DFT results

Calculations on a V<sub>Pt</sub>[0] center (next to 4 Ni and 8 Pt) in AuNiPt<sub>4</sub> (P4/mmm) (24-atom cell) with PBEsol+DMFT yield a maximum dynamically screened moment of a d shell in the paramagnetic state of 0.363 Bohr magnetons and a largest instantaneous d-shell moment m<sub>inst</sub> of 1.035 Bohr magnetons.